DFT-r2SCAN gives Zn2Pd3O8 in #12 a Fröhlich polaron coupling constant for holes of 1.56, an Eb (hole polaron) of 76 meV, a m_pol (holes) of 3.7 m0 and an average energy of the polar longitudinal-optic modes of 49 meV.